Computed values

Ca2AgSn5 (I-42m)
functional: r2SCAN
absorption cross section per unit volume of a small sphere in water from 400 to 700 nm: 12 μm²/μm³
absorption cross section per unit volume of a small sphere in water from 700 to 1350 nm: 2.7 μm²/μm³

ScMg3 (P63/mmc)
functional: r2SCAN
absorption cross section per unit volume of a small sphere in water from 400 to 700 nm: 20 μm²/μm³
absorption cross section per unit volume of a small sphere in water from 700 to 1350 nm: 5.2 μm²/μm³

LaRhCuGaSn (P4/nmm)
functional: r2SCAN
absorption cross section per unit volume of a small sphere in water from 400 to 700 nm: 21 μm²/μm³
absorption cross section per unit volume of a small sphere in water from 700 to 1350 nm: 5.5 μm²/μm³

CaCuAlSi2 (I-4m2)
functional: r2SCAN
absorption cross section per unit volume of a small sphere in water from 400 to 700 nm: 9.3 μm²/μm³
absorption cross section per unit volume of a small sphere in water from 700 to 1350 nm: 5.9 μm²/μm³

V4W3Ru (Pmmm)
functional: r2SCAN
absorption cross section per unit volume of a small sphere in water from 400 to 700 nm: 10 μm²/μm³
absorption cross section per unit volume of a small sphere in water from 700 to 1350 nm: 3.6 μm²/μm³

MgTi2Pd8 (C2/m)
functional: r2SCAN
absorption cross section per unit volume of a small sphere in water from 400 to 700 nm: 11 μm²/μm³
absorption cross section per unit volume of a small sphere in water from 700 to 1350 nm: 4.0 μm²/μm³

Ba4La3YTe8 (R-3m)
functional: r2SCAN+rVV10
absorption cross section per unit volume of a small sphere in water from 400 to 700 nm: 5.5 μm²/μm³
absorption cross section per unit volume of a small sphere in water from 700 to 1350 nm: 25 μm²/μm³

TaNi4Au (F-43m)
functional: r2SCAN
absorption cross section per unit volume of a small sphere in water from 400 to 700 nm: 13 μm²/μm³
absorption cross section per unit volume of a small sphere in water from 700 to 1350 nm: 3.4 μm²/μm³

Ba2ScMg2Bi4 (C2/m)
functional: r2SCAN+rVV10
absorption cross section per unit volume of a small sphere in water from 400 to 700 nm: 11 μm²/μm³
absorption cross section per unit volume of a small sphere in water from 700 to 1350 nm: 4.9 μm²/μm³

CuS (F-43m)
functional: r2SCAN
absorption cross section per unit volume of a small sphere in water from 400 to 700 nm: 63 μm²/μm³
absorption cross section per unit volume of a small sphere in water from 700 to 1350 nm: 2.8 μm²/μm³

BaSrLa2 (P4mm)
functional: r2SCAN
absorption cross section per unit volume of a small sphere in water from 400 to 700 nm: 31 μm²/μm³
absorption cross section per unit volume of a small sphere in water from 700 to 1350 nm: 5.1 μm²/μm³

CaYAu6 (C2/m)
functional: r2SCAN
absorption cross section per unit volume of a small sphere in water from 400 to 700 nm: 33 μm²/μm³
absorption cross section per unit volume of a small sphere in water from 700 to 1350 nm: 3.3 μm²/μm³

La3YRu8P8 (P4/mmm)
functional: r2SCAN
absorption cross section per unit volume of a small sphere in water from 400 to 700 nm: 15 μm²/μm³
absorption cross section per unit volume of a small sphere in water from 700 to 1350 nm: 7.6 μm²/μm³

MgRhSi2 (Cmcm)
functional: r2SCAN
absorption cross section per unit volume of a small sphere in water from 400 to 700 nm: 12 μm²/μm³
absorption cross section per unit volume of a small sphere in water from 700 to 1350 nm: 6.4 μm²/μm³

YbPdGe2 (Immm)
functional: r2SCAN
absorption cross section per unit volume of a small sphere in water from 400 to 700 nm: 18 μm²/μm³
absorption cross section per unit volume of a small sphere in water from 700 to 1350 nm: 5.9 μm²/μm³

Co3Pd (P63/mmc)
functional: r2SCAN
absorption cross section per unit volume of a small sphere in water from 400 to 700 nm: 11 μm²/μm³
absorption cross section per unit volume of a small sphere in water from 700 to 1350 nm: 3.6 μm²/μm³

NbSb (Cmcm)
functional: r2SCAN
absorption cross section per unit volume of a small sphere in water from 400 to 700 nm: 12 μm²/μm³
absorption cross section per unit volume of a small sphere in water from 700 to 1350 nm: 4.6 μm²/μm³

Mg5HfIr6 (Cmmm)
functional: r2SCAN
absorption cross section per unit volume of a small sphere in water from 400 to 700 nm: 20 μm²/μm³
absorption cross section per unit volume of a small sphere in water from 700 to 1350 nm: 7.2 μm²/μm³

PdCu3Ga8 (Pm-3m)
functional: r2SCAN
absorption cross section per unit volume of a small sphere in water from 400 to 700 nm: 9.8 μm²/μm³
absorption cross section per unit volume of a small sphere in water from 700 to 1350 nm: 2.6 μm²/μm³

CsCl-type TbMg
functional: r2SCAN
absorption cross section per unit volume of a small sphere in water from 400 to 700 nm: 18 μm²/μm³
absorption cross section per unit volume of a small sphere in water from 700 to 1350 nm: 5.3 μm²/μm³

Y4Rh3Cu (P4/mmm)
functional: r2SCAN
absorption cross section per unit volume of a small sphere in water from 400 to 700 nm: 23 μm²/μm³
absorption cross section per unit volume of a small sphere in water from 700 to 1350 nm: 6.7 μm²/μm³

La3Ni2Si2 (Immm)
functional: r2SCAN
absorption cross section per unit volume of a small sphere in water from 400 to 700 nm: 19 μm²/μm³
absorption cross section per unit volume of a small sphere in water from 700 to 1350 nm: 5.9 μm²/μm³

Zr2O (Pnnm)
functional: r2SCAN
absorption cross section per unit volume of a small sphere in water from 400 to 700 nm: 14 μm²/μm³
absorption cross section per unit volume of a small sphere in water from 700 to 1350 nm: 5.6 μm²/μm³

YCu2 (Imma)
functional: r2SCAN
absorption cross section per unit volume of a small sphere in water from 400 to 700 nm: 24 μm²/μm³
absorption cross section per unit volume of a small sphere in water from 700 to 1350 nm: 3.8 μm²/μm³

MoCrGaC (P-6m2)
functional: r2SCAN
absorption cross section per unit volume of a small sphere in water from 400 to 700 nm: 12 μm²/μm³
absorption cross section per unit volume of a small sphere in water from 700 to 1350 nm: 4.8 μm²/μm³

HfNi5 (P6/mmm)
functional: r2SCAN
absorption cross section per unit volume of a small sphere in water from 400 to 700 nm: 15 μm²/μm³
absorption cross section per unit volume of a small sphere in water from 700 to 1350 nm: 3.4 μm²/μm³

AuSn2GeTe4 (P2/m)
functional: r2SCAN+rVV10
absorption cross section per unit volume of a small sphere in water from 400 to 700 nm: 8.8 μm²/μm³
absorption cross section per unit volume of a small sphere in water from 700 to 1350 nm: 2.8 μm²/μm³

Y2NiPtAl4 (Amm2)
functional: r2SCAN
absorption cross section per unit volume of a small sphere in water from 400 to 700 nm: 17 μm²/μm³
absorption cross section per unit volume of a small sphere in water from 700 to 1350 nm: 5.0 μm²/μm³

Mg4Rh3Ag (I4/mmm)
functional: r2SCAN
absorption cross section per unit volume of a small sphere in water from 400 to 700 nm: 23 μm²/μm³
absorption cross section per unit volume of a small sphere in water from 700 to 1350 nm: 5.2 μm²/μm³

Sc4Ni2PdAu (R-3m)
functional: r2SCAN
absorption cross section per unit volume of a small sphere in water from 400 to 700 nm: 25 μm²/μm³
absorption cross section per unit volume of a small sphere in water from 700 to 1350 nm: 9.2 μm²/μm³

HfNi2P2 (P-3m1)
functional: r2SCAN
absorption cross section per unit volume of a small sphere in water from 400 to 700 nm: 15 μm²/μm³
absorption cross section per unit volume of a small sphere in water from 700 to 1350 nm: 9.1 μm²/μm³

BaIn2As2 (R-3m)
functional: r2SCAN+rVV10
absorption cross section per unit volume of a small sphere in water from 400 to 700 nm: 6.8 μm²/μm³
absorption cross section per unit volume of a small sphere in water from 700 to 1350 nm: 1.0 μm²/μm³